{"compound": "monoclinic HfO2", "space_group": "P21/c, No. 14", "system": "Y incorporated on the Hf sublattice, charge +1, spin 1, about C1 symmetry, nucleus: Hf with 7 O at 2.04 to 2.22 Å, 2.14 Å from the atom with the most spin", "method": "DD-PBE0 on HSE06 geometries", "remark": "a lower, rearranged state exists; the isotropic part lacks core polarization", "A_iso(¹⁷⁷Hf) [MHz]": -8.95, "¹⁷⁷Hf anisotropic hyperfine parameter b (A∥ = a + 2b) [MHz]": -0.38}